With TASK, we obtain for a vacancy on an O site near the interface of nitrided SiO2 with Si(110) (3.4 Å from interface 1 in a-SiO2, coordinated by 2 Si) (remark: one site in one model; the same calculation in HSE06 missed its lab check) an effective correlation energy U_eff at charge state +1 of -1.53 eV. Calculations on the second transition state in the aqueous cleavage of the Si-O bond of Si(CH3)F2-OSiH3 (a cluster model of a low-k organosilicate) by water (helped by H3PO4) (3 further explicit waters, etchant at 1 mol/L, associative path; at this point: H transfer) with ωB97M-V/SMD//B3LYP-D4 yield a Si–O(leaving group) Wiberg bond index of 0.48, an IAO-derived charge of the silicon center of 1.87 e and an IAO atomic charge on the departing O atom of -0.99 e. Calculations on a Ce dopant on an Al site in GaAl7N8 (gallium aluminum nitride) (Cm) (ordered compound, not a random alloy, Wyckoff site 4b, 4 × N at d_avg = 1.89 Å) with hybrid DFT (HSE06) (remark: less sure for a partly filled d or f shell; the host's gap may be too narrow; not checked against measurements) yield a (+/0) defect level above the top of the valence band of 2.56 eV and a (+/0) defect level below the bottom of the conduction band of 2.67 eV. Calculations on B on Si's site with added H near the interface of pseudomorphic Si0.75Ge0.25 on Si(001) (0.7 Å into the Si0.75Ge0.25 from interface 1) with DFT (r2SCAN) (remark: one site in one model; a metastable level in HSE06; the passivant doesn't stay bonded at the defect; the same calculation in HSE06 missed its lab check) yield an energy of the -1/-2 transition level relative to the valence-band edge of Si0.75Ge0.25 of 0.28 eV. Calculations on an O atom (neighbours Zn at 1.98 Å (which has 4 O), In at 2.19 Å (5 O), In at 2.30 Å (4 O), In at 2.34 Å (6 O); 3.65 Å from the defect) at an O vacancy (charge 0; the missing O was bonded to 2 In and 2 Zn; nearest metals Zn at 1.5 Å, In at 1.9 Å, In at 2.0 Å, Zn at 2.9 Å and Zn at 3.5 Å) in amorphous indium gallium zinc oxide with an atomic ratio of In:Ga:Zn = 5:1:3 with LAK ΔSCF on r²SCAN geometries (remark: not checked against measurements; a learned potential made the glass; the structure isn't a minimum in HSE06) yield an O 1s XPS binding energy shift vs. the mean over O atoms in the defect-free film of -0.23 eV. With DFT (r2SCAN), we obtain for Cl on O's site next to Y on Zr's site in monoclinic ZrO2 (P21/c) (in its lowest form at each charge) (remark: not checked against measurements) a lowest principal value of the force dipole tensor at defect charge q = 0 (positive when it dilates the crystal) of 2.8 eV, a middle principal value of the elastic dipole tensor P_ij at q = 0 (positive = expands the crystal) of 12.3 eV and a maximum eigenvalue of the elastic dipole tensor P_ij for q = 0 (positive = expansive) of 28.5 eV. With r²SCAN with half a core hole, we obtain for an O atom (of a hydroxyl; neighbours In at 2.25 Å (which has 5 O), In at 2.29 Å (6 O), In at 2.32 Å (6 O); H at 0.971 Å; 0.97 Å from the defect) at interstitial H (charge +1; as a hydroxyl; nearest metals Zn at 2.4 Å, In at 2.6 Å, Zn at 2.8 Å, In at 2.9 Å and In at 2.9 Å) in a-InZnO (In:Zn = 2:1) (spectrum broadened by 1 eV, photon energies calibrated using the experimental ZnO peak) (remark: not checked against measurements; a learned potential made the glass) an oxygen K-edge photoabsorption cross section at peak 1 of 3 of 0.98 Mb, a X-ray absorption cross-section σ at the 2nd of 3 O K-edge peaks of 1.18 Mb and an oxygen K-edge X-ray absorption cross section at peak 3 of 3 of 0.67 Mb. Calculations on Pca2₁ ZrO2 with 6.25% Ho on cation sites, compensated by vacancies on 1.56% of O sites (stress-free, one Zr30Ho2O63 SQS, most favourable unconstrained ferroelectric reversal path identified in a cell of 32 f.u.) with DFT (LDA) (remark: not checked against measurements) yield an energy barrier to polarisation reversal, ΔE_b of 22.6 meV per formula unit. Calculations on the recoil ejection of N from the surface of GaN(0001) with an F to top-Ga ratio of 3:4 (nitrogen at a depth of 2.34 Å from the slab's highest atom, attached through 4 N–Ga bonds, recoiling perpendicularly outward, 0 K, 1.05 nm² cell) with r²SCAN+rVV10 on r²SCAN geometries (remark: not checked against measurements) yield a ΔE for removal of neutral N to infinity (all atoms frozen) of 8.82 eV. Calculations on the band of the O-H stretch of OH bonded to two Al (one mode per cell) at the reacting site before the step O-SiMe3* + TiCl4 → O-TiCl3* + SiMe3Cl (earlier: SiMe3(NMe2) binds at O-H and loses NMe2 as HNMe2) on hydroxylated α-Al2O3(0001), with 15.3 bridging OH per nm² (1.4 nm² cell) with r²SCAN+rVV10 (remark: such values missed their lab check in r2SCAN+rVV10) yield a harmonic normal-mode frequency of 3800 cm^-1, an anharmonic frequency (Morse estimate) of 3612 cm^-1 and a harmonic frequency of the deuterated isotopologue (D replacing H) of 2765 cm^-1. Calculations on a Zn atom (bonded to 4 O at 1.92 to 2.07 Å) in amorphous In-Ga-Zn oxide (In:Ga:Zn = 1:4:1) (defect-free, quenched sample 6) with LAK on r²SCAN geometries (remark: such values missed their lab check; a learned potential made the glass) yield a C_Q(⁶⁷Zn) of -20.9 MHz. Calculations on an In atom (bonded to 6 O; 3.81 Å from the defect) at an O vacancy (charge +2; the missing O was bonded to 4 In; nearest metals In at 2.4 Å, In at 2.4 Å, In at 2.6 Å, In at 2.7 Å and Ga at 3.3 Å) in amorphous In-Ga-Zn oxide (In:Ga:Zn = 3:2:1) with DFT (r2SCAN) (remark: such values missed their lab check, which had only other elements; a learned potential made the glass; includes a lasting rearrangement of the glass) yield a C_Q (e²qQ/h) of ¹¹⁵In of -339 MHz and a quadrupolar asymmetry parameter η_Q of 0.46.